Simulation summary

We ran HSE06 on N on O's site next to Si on Al's site in alpha-Al2O3 (space group R-3c) (charge +1, spin 1/2, about C1 symmetry, nucleus: Al with 5 O at 1.82 to 1.99 Å and 1 N at 2.16 Å, 2.16 Å from the atom with the most spin) (remark: the isotropic part lacks core polarization) and found that its isotropic ²⁷Al hyperfine coupling a is 1.35 MHz and its axial ²⁷Al hyperfine coupling b (A∥ = a + 2b) is 3.56 MHz. We ran PBEsol on HSE06 geometries on a Ta dopant on an Al site in wurtzite AlN (space group #186) (charge +1, spin 1/2, about Cs symmetry, nucleus: Al with 4 N at 1.86 to 1.90 Å, 3.2 Å from the atom with the most spin, mean of 2 alike) (remark: the isotropic part lacks core polarization) and found that its isotropic ²⁷Al hyperfine coupling a is 24.0 MHz and its axial ²⁷Al hyperfine coupling b (A∥ = a + 2b) is 1.73 MHz.